Simulation summary

HCHO on CH₂CHCH₂-precovered Rh(111) (3.0 CH₂CHCH₂/nm²), 1.01 nm² cell / rev-vdW-DF2 / minimum adsorbate–surface C–Rh distance: 2.08 Å / minimum adsorbate–surface O–Rh distance: 2.16 Å / d_max(C-H) within the adsorbate: 1.11 Å / d_C–O of the adsorbed species: 1.40 Å